Calculated properties

[r2SCAN+rVV10] methylated a-SiO2 slab modeling SiOCH, bearing 2.8 Si-CH3 groups and 1.4 OH groups per nm², reaction O-[C3H9Si]* + Ir(acac)3 → O-Ir(acac)2* + [C3H9Si]acac (Ir(acac)3 = tris(acetylacetonato)iridium) at a full inhibitor layer of (dimethylamino)trimethylsilane (bound by SiMe3(NMe2) + H* → SiC3H9* + C2H7N; 0.7 per nm²), 1.45 nm² periodic slab model (remark: not checked against measurements; from a constrained structure, not a true saddle; one patch of a glass that a learned potential made; the slab may have a lower form): transition-state energy (relative to the separated reactants) = 3.15 eV
[rev-vdW-DF2//r2SCAN+rVV10] bare Ru(0001) surface, reaction Hf(NMe2)4 → Hf(NMe2)3* + NMe2* (Hf(NMe2)4 = tetrakis(dimethylamido)hafnium) at a full inhibitor layer of N,N-dimethylaniline (bound by PhNMe2 → C8H10N* + ½ H2; 1.9 per nm²), 1.57 nm² periodic slab model (remark: not checked against measurements; from a constrained structure, not a true saddle; the inhibitors move aside, over an unknown barrier): transition-state energy (relative to the separated reactants) = 1.53 eV, activation barrier (from the adsorbed state) = 2.30 eV, shift of the transition-state energy by the inhibitor (inhibited less uninhibited surface, each at its best site) = 4.09 eV
[rev-vdW-DF2//r2SCAN+rVV10] a-Si3N4 with 4.3 NH2/nm² and 4.3 NH/nm², reaction N-H* + HfCl4 → N-HfCl3* + HCl at a full inhibitor layer of benzenethiol (bound by PhSH + NH2* → C6H5S* + NH3; 3.4 per nm²), less one molecule per cell,, 1.16 nm² periodic slab model (remark: not checked against measurements; its edge-sharing tetrahedra may be unusually reactive; one patch of a glass that a learned potential made; the slab has a lower form): transition-state energy (relative to the separated reactants) = 0.31 eV, activation barrier (from the adsorbed state) = 1.45 eV, shift of the transition-state energy by the inhibitor (inhibited less uninhibited surface, each at its best site) = 1.38 eV, reaction energy (from the separated reactants to the adsorbed products) = -0.22 eV, reaction energy (from the separated reactants to the separated products) = 0.19 eV